Simulation summary

Task: estimate the PET-OMat-S (machine-learned potential) result for rhombohedral Co3 Mo1 Nb1 Ru1 in #160.
Answer: frequency of the lowest Γ-point optical mode (negative values denote imaginary frequencies) -67.39 cm-1

Task: estimate the SevenNet-0+D3(BJ) (machine-learned potential) result for monoclinic C8H18N2Se4 in #12 (remark: doubtful: it relaxed to a cell whose proportions differ from the given one's by over 8%).
Answer: frequency of the lowest Γ-point optical mode (negative values denote imaginary frequencies) 30.89 cm-1

Task: estimate the PET-OMat-S (machine-learned potential) result for rhombohedral Ag1 Mg1 Ni2 Sc4 in #166.
Answer: frequency of the lowest Γ-point optical mode (negative values denote imaginary frequencies) 40.44 cm-1

Q: What does PET-OMat-S (machine-learned potential) give for tetragonal Pd1 Ta2 in #140?
A: The frequency of the lowest Γ-point optical mode (negative values denote imaginary frequencies) is 70.38 cm-1.

Task: estimate the rVV10 result for monoclinic C10H10Cl4N2Pt in #12 (pressure: 1.5 GPa).
Answer: frequency of the lowest Γ-point optical mode (negative values denote imaginary frequencies) 53.35 cm-1

Task: estimate the MACE-MPA-0 (machine-learned potential) result for cubic Cr5 Mg1 Te8 in #216.
Answer: frequency of the lowest Γ-point optical mode (negative values denote imaginary frequencies) 57.79 cm-1

Q: What does rVV10 give for SnIrSSe3 in Pm?
A: The frequency of the lowest Γ-point optical mode (negative values denote imaginary frequencies) is 75.27 cm-1.

Task: estimate the r2SCAN+D3(BJ) result for triclinic C4H10O in #1.
Answer: frequency of the lowest Γ-point optical mode (negative values denote imaginary frequencies) 54.94 cm-1

Task: estimate the MACE-MPA-0 (machine-learned potential) result for monoclinic Co2 Mg3 Y2 in #12.
Answer: frequency of the lowest Γ-point optical mode (negative values denote imaginary frequencies) 109.4 cm-1

Task: estimate the PET-OMat-S (machine-learned potential) result for rhombohedral Fe3 Mn2 Pt3 in #166 (remark: not the ground state).
Answer: frequency of the lowest Γ-point optical mode (negative values denote imaginary frequencies) 30.65 cm-1

Task: estimate the SevenNet-l3i5 (machine-learned potential) result for monoclinic Ba1 Ga2 Mg1 P4 Sr1 in #8.
Answer: frequency of the lowest Γ-point optical mode (negative values denote imaginary frequencies) 58.12 cm-1

Task: estimate the DFT-HSE06 result for tetragonal Au4 Ga3 La1 in #123.
Answer: frequency of the lowest Γ-point optical mode (negative values denote imaginary frequencies) 28.54 cm-1

Task: estimate the r2SCAN+D3(BJ) result for monoclinic C4HClN2S2 in #14 (pressure: 0.5 GPa).
Answer: frequency of the lowest Γ-point optical mode (negative values denote imaginary frequencies) 30.34 cm-1

Q: What does MACE-MPA-0 (machine-learned potential) give for Ti2Co8NiGa in P3m1?
A: The frequency of the lowest Γ-point optical mode (negative values denote imaginary frequencies) is 45.05 cm-1.

Task: estimate the rVV10 result for rhombohedral C12H12CrO6 in #146 (pressure: 1 GPa).
Answer: frequency of the lowest Γ-point optical mode (negative values denote imaginary frequencies) 81.22 cm-1

Task: estimate the optB88-vdW result for trigonal Bi2 La1 Li2 Na1 in #164.
Answer: frequency of the lowest Γ-point optical mode (negative values denote imaginary frequencies) 65.01 cm-1